Simulation summary

r2SCAN+rVV10 run on TaNbPo4Te2 [Amm2] finished: B0 = 41 GPa